Simulation summary

* MgAl2TeSe3 (P1): r2SCAN+rVV10 valence-band separation Ev1 − Ev2 0.35 eV
* Sm4GaSbS9 (Aea2): r2SCAN shifted to the HSE06 gap long-wavelength index of refraction 2.64, optical dielectric constant 6.98, 589 nm refractive index 2.83, optical birefringence (λ → ∞) 0.122, birefringence at a wavelength of 589 nm 0.162, Abbe coefficient 11
* LiCuIn2S4 (I-4): r²SCAN in-plane (ab) hole effective mass 1.4 m₀, hole eff. mass (c direction) 1.8 m₀
* La4GeAs2Te (P2/m): r2SCAN+rVV10 reflectance at a wavelength of 450 nm 33 %, reflectance at a wavelength of 550 nm 32 %, reflectance at a wavelength of 633 nm 32 %, reflectance at a wavelength of 650 nm 32 %